Computed values

Calculations on tetragonal Hg3BeS4 in I-42m with Boltzmann equation in r²SCAN+rVV10 yield a mean relative spectral width of the phonon modes at 300 K from Boltzmann transport theory at the r²SCAN level of 8.10 %.
With Boltzmann equation in r²SCAN, we obtain for trigonal K3Tl(TeO3)2 in P-3 a mean relative spectral width of the phonon modes at 300 K from Boltzmann transport theory at the r²SCAN level of 19.00 %.
With Boltzmann equation in r²SCAN, we obtain for tetragonal Ag2HgGeSe4 in I-4 (temperature: 300) a mean relative spectral width of the phonon modes at 300 K from Boltzmann transport theory at the r²SCAN level of 13.04 %.
With Boltzmann equation in r²SCAN, we obtain for monoclinic Sr2Ge3O8 in C2/m a mean relative spectral width of the phonon modes at 300 K from Boltzmann transport theory at the r²SCAN level of 16.69 %.
Calculations on cubic CoSb3 (cobalt triantimonide) in Im-3 with Boltzmann equation in r²SCAN yield a mean relative spectral width of the phonon modes at 300 K from Boltzmann transport theory at the r²SCAN level of 0.35 %.
Calculations on monoclinic In2Sn3S7 in P21/m with Boltzmann equation in r²SCAN+rVV10 yield a mean relative spectral width of the phonon modes at 300 K from Boltzmann transport theory at the r²SCAN level of 15.38 %.
With Boltzmann equation in r²SCAN+rVV10, we obtain for monoclinic CsHS3 in P21 a mean relative spectral width of the phonon modes at 300 K from Boltzmann transport theory at the r²SCAN level of 10.21 %.
Calculations on Er2GaTe in C2/m (temperature: 300) with Boltzmann equation in r²SCAN yield a mean relative spectral width of the phonon modes at 300 K from Boltzmann transport theory at the r²SCAN level of 2.87 % and a fractional contribution of intermode tunnelling to κ_ph at T = 300 K from the phonon Boltzmann equation in r2SCAN of 8.83 %.
Calculations on rhombohedral Rb4CdCl6 in R-3c with Boltzmann equation in r²SCAN yield a mean relative spectral width of the phonon modes at 300 K from Boltzmann transport theory at the r²SCAN level of 7.94 %.
With Boltzmann equation in r²SCAN, we obtain for orthorhombic NaPdF3 in Pnma (temperature: 300) a mean relative spectral width of the phonon modes at 300 K from Boltzmann transport theory at the r²SCAN level of 19.19 %.
Calculations on zinc-blende mercuric telluride with Boltzmann equation in r²SCAN+rVV10 yield a mean relative spectral width of the phonon modes at 300 K from Boltzmann transport theory at the r²SCAN level of 10.73 %.
Calculations on Ca2BN in Pnma (temperature: 300, grain: 20) with Boltzmann equation in r²SCAN+rVV10 yield a mean relative spectral width of the phonon modes at 300 K from Boltzmann transport theory at the r²SCAN level of 6.47 % and a fractional contribution of intermode tunnelling to κ_ph at T = 300 K from the phonon Boltzmann equation in r2SCAN of 6.58 %.
With Boltzmann equation in r²SCAN, we obtain for monoclinic Ag2NiF6 in P21/c (temperature: 300) a mean relative spectral width of the phonon modes at 300 K from Boltzmann transport theory at the r²SCAN level of 5.68 % and a fractional contribution of intermode tunnelling to κ_ph at T = 300 K from the phonon Boltzmann equation in r2SCAN of 29.16 %.
With Boltzmann equation in r²SCAN+rVV10, we obtain for tetragonal CuHg2InSe4 in I-42m (temperature: 300, grain: 20) a mean relative spectral width of the phonon modes at 300 K from Boltzmann transport theory at the r²SCAN level of 4.93 % and a fractional contribution of intermode tunnelling to κ_ph at T = 300 K from the phonon Boltzmann equation in r2SCAN of 9.26 %.
With Boltzmann equation in r²SCAN, we obtain for cubic Ag6HgBr8 in Fm-3m a mean relative spectral width of the phonon modes at 300 K from Boltzmann transport theory at the r²SCAN level of 22.63 %.
With Boltzmann equation in r²SCAN, we obtain for tetragonal Y2Ge2O7 (yttrium pyrogermanate) in P41212 (temperature: 300) a mean relative spectral width of the phonon modes at 300 K from Boltzmann transport theory at the r²SCAN level of 1.90 % and a fractional contribution of intermode tunnelling to κ_ph at T = 300 K from the phonon Boltzmann equation in r2SCAN of 14.00 %.
Calculations on tetragonal Ba2LaAgF8 in I4/mmm with Boltzmann equation in r²SCAN yield a mean relative spectral width of the phonon modes at 300 K from Boltzmann transport theory at the r²SCAN level of 16.40 %.
With Boltzmann equation in r²SCAN+rVV10, we obtain for AuGaTeSe in Cc a mean relative spectral width of the phonon modes at 300 K from Boltzmann transport theory at the r²SCAN level of 13.10 %.
Calculations on cubic EuBr2 (europium dibromide) in Fm-3m with Boltzmann equation in r²SCAN yield a mean relative spectral width of the phonon modes at 300 K from Boltzmann transport theory at the r²SCAN level of 8.77 %.
With Boltzmann equation in r²SCAN, we obtain for monoclinic Na3BS3 (sodium orthothioborate) in C2/c a mean relative spectral width of the phonon modes at 300 K from Boltzmann transport theory at the r²SCAN level of 22.72 %.
Calculations on rhombohedral Cs3(CO3)F in R-3c with Boltzmann equation in r²SCAN yield a mean relative spectral width of the phonon modes at 300 K from Boltzmann transport theory at the r²SCAN level of 77.91 %.
Calculations on orthorhombic BaW2O6 in Cmcm (temperature: 300) with Boltzmann equation in r²SCAN yield a mean relative spectral width of the phonon modes at 300 K from Boltzmann transport theory at the r²SCAN level of 1.12 % and a fractional contribution of intermode tunnelling to κ_ph at T = 300 K from the phonon Boltzmann equation in r2SCAN of 3.00 %.
With Boltzmann equation in r²SCAN, we obtain for monoclinic Li5ScO4 in P2/m a mean relative spectral width of the phonon modes at 300 K from Boltzmann transport theory at the r²SCAN level of 11.94 %.
Calculations on rhombohedral HgTl2O in R3m with Boltzmann equation in r²SCAN+rVV10 yield a mean relative spectral width of the phonon modes at 300 K from Boltzmann transport theory at the r²SCAN level of 26.83 %.
Calculations on hexagonal Rb2Te2 in P-62m with Boltzmann equation in r²SCAN yield a mean relative spectral width of the phonon modes at 300 K from Boltzmann transport theory at the r²SCAN level of 8.94 %.
Calculations on RbMg(CO3)F in P-62m with Boltzmann equation in r²SCAN yield a mean relative spectral width of the phonon modes at 300 K from Boltzmann transport theory at the r²SCAN level of 37.57 %.
With Boltzmann equation in r²SCAN, we obtain for tetragonal Nd2PbO in I-42d (temperature: 300, grain: 20) a mean relative spectral width of the phonon modes at 300 K from Boltzmann transport theory at the r²SCAN level of 5.48 % and a fractional contribution of intermode tunnelling to κ_ph at T = 300 K from the phonon Boltzmann equation in r2SCAN of 17.32 %.
With Boltzmann equation in r²SCAN+rVV10, we obtain for monoclinic Hg2CdSe3 in Cc a mean relative spectral width of the phonon modes at 300 K from Boltzmann transport theory at the r²SCAN level of 10.03 %.
Calculations on tetragonal AgHg2AlS4 in I-42m with Boltzmann equation in r²SCAN yield a mean relative spectral width of the phonon modes at 300 K from Boltzmann transport theory at the r²SCAN level of 8.29 %.
With Boltzmann equation in r²SCAN+rVV10, we obtain for monoclinic Y3InTe2 in C2/m (temperature: 300) a mean relative spectral width of the phonon modes at 300 K from Boltzmann transport theory at the r²SCAN level of 0.65 %.
With Boltzmann equation in r²SCAN, we obtain for cubic Ga7AlP8 in F-43m a mean relative spectral width of the phonon modes at 300 K from Boltzmann transport theory at the r²SCAN level of 0.60 %.
With Boltzmann equation in r²SCAN+rVV10, we obtain for Sn4GeTe4Se in R3m a mean relative spectral width of the phonon modes at 300 K from Boltzmann transport theory at the r²SCAN level of 9.80 %.